First-principles data

Mg6PtGa2 (P-62m)
functional: PET-OMat-S (machine-learned potential)
remark: without LO-TO splitting
ω_max(Γ): 282 cm^-1

Sr2CN2F2 (P-3m1)
functional: SevenNet-l3i5+D3(BJ) (machine-learned potential)
remark: without LO-TO splitting
ω_max(Γ): 2146 cm^-1

LaPt3Sb (I4mm)
functional: DFT-PBEsol
remark: without LO-TO splitting
ω_max(Γ): 232 cm^-1

Hf3N (R-3c)
functional: PET-OMAD-S (machine-learned potential)
remark: without LO-TO splitting
ω_max(Γ): 559 cm^-1